Formula & Symmetry & Functional & Effective mass of electrons [mₑ] \\
\hline
GaAl2Sb3 & I-4m2, tetragonal & GLLB-SC & 0.11 \\